UCoP2 [P4/nmm]; MACE-MPA-0 (machine-learned potential); volume: 15.8 Å³/atom
CoPtPdNi [I-4m2]; DFT (PBEsol); volume: 12.8 Å³/atom